r2SCAN run on CsKScBiTe4 (P2/m) finished: E_f = -1.1 eV per atom
PBEsol run on SrYZn (I4/mmm, tetragonal) finished: E_f = -0.1 eV per atom
PBEsol run on SrCdIn2Sn (I4mm, tetragonal) finished: E_f = -0.3 eV per atom
PET-OMat-S (machine-learned potential) run on InGa2P2Sb (Cm, monoclinic) finished: E_f = -0.2 eV per atom